r2SCAN run on V6GaP in Pm-3, No. 200 finished: V-3d N(EF) per eV per V atom = 1.32, Ga-4s N(EF) per eV per Ga atom = 0.018, Ga-4p N(EF) per eV per Ga atom = 0.31, P-3p N(EF) per eV per P atom = 0.10
r2SCAN+rVV10 run on AuSiTe in Pnma, No. 62 finished: reflectivity at 450 nm = 36 %, reflectivity at 550 nm = 36 %, reflectivity at 633 nm = 42 %, reflectivity at 650 nm = 43 %
r2SCAN run on La2MgIn2 in P4/mbm, No. 127 finished: average net Bader charge per La atom = 1.25 e, average net Bader charge per Mg atom = 0.97 e, average net Bader charge per In atom = -1.73 e
r2SCAN run on Ag2TiV2Se6 in C2/m, No. 12 finished: electric field gradient Vzz at V = -2.84 ×10²¹ V/m², η of the EFG at V = 0.08, abs(CQ) for V = 3.57 MHz, V NQR frequency ν_NQR (highest line) = 0.764 MHz
r2SCAN+U run on La2CoTi3O10 in I-4m2, No. 119 finished: modulus of elasticity in shear = 74.5 GPa, Young modulus = 192 GPa, Poisson's ratio (μ) = 0.29, mass density = 5.35 g/cm^3, K = 144 GPa, universal anisotropy factor AU = 0.89
r2SCAN run on Fe5Rh4Pd in P4/mmm finished: intraband plasma frequency = 5.10 eV, rms electron group velocity at EF = 3.89 ×10⁵ m/s, λ × ρ0 = 11.7 ×10⁻¹⁶ Ω m², minimum plasma energy ħω_p = 4.86 eV, maximum plasma energy ħω_p = 5.21 eV, resistivity–mean free path product along the best axis = 10.2 ×10⁻¹⁶ Ω m²
r2SCAN run on PdIn4 in I4/mmm finished: ΔEf = -0.3 eV per atom
HSE06 run on PtGeTe in P213, No. 198 finished: theoretical Eg (direct) = 0.87 eV, theoretical electronic band gap Eg with SOC included = 0.51 eV, theoretical min. direct gap (incl. SOC) = 0.83 eV